Simulation summary

At the PBE+D3 level, a sheet of γ-In2S3 (2-layer) shows an ionization potential of 6.78 eV.
According to HSE06@PBE, KF(110) (Fm-3m, cubic) (5.6 Å thick film) has an ionization potential of 7.26 eV. Measurements on KF (Fm-3m) find an ionisation energy of 10.44 eV (photoelectric threshold).
At the LDA level, a sheet of Sb2Te3 (R-3m, rhombohedral) (2-layer) shows an ionization potential of 4.08 eV.
According to LDA, the (100) surface of CaMnO3 (Pnma) (7.9 Å film) (remark: not the ground state) has an ionization potential of 5.48 eV.
At the PBE level, ordered ZnS0.4Se0.6(100) (I-4m2, tetragonal) (8.0 Å thick film) shows an ionization potential of 5.79 eV.
According to PBEsol+D3, a sheet of Ga2TeS (R3m) (4 layers) (remark: doubtful) has an ionization potential of 5.56 eV.
At the PBE0@PBE level, the (11-20) surface of Ca2PI (R-3m) (17.2 Å film) shows an ionization potential of 4.67 eV.
At the r²SCAN0 level, YAlInN3(11-20) (P3m1, trigonal) (9.7 Å thick film) shows an ionization potential of 4.70 eV.